First-principles data

r²SCAN+rVV10 gives perovskite BaTiO3:Ca,Zr (1 Ca_Ba + 1 Zr_Ti per 8 f.u.) (SQS, no configurational averaging, zero stress, space group: R3m) (remark: not checked against measurements) an effective coordination number of Ca of 8.8, a largest displacement of Ca from its ideal site of 0.40 Å, a mean bond length of Ti of 1.940 Å, a shortest bond of Ti of 1.853 Å, an effective coordination number of Ti of 5.1 and a largest displacement of Ti from its ideal site of 0.22 Å.
r²SCAN+rVV10 gives calcium and tantalum co-doped tetragonal-phase Hf0.5Zr0.5O2 (P42/nmc), at 3.12% and 6.25% of cation sites, respectively (cell and ions relaxed to zero stress, single Zr15Hf14Ta2CaO64 SQS cell) (remark: the tetragonal cell is distorted, and is tetragonal only on average) an effective coordination number of Ca of 7.9, a mean bond length of Ca of 2.361 Å, an effective coordination number of O of 3.3 and a mean bond length of O of 2.138 Å.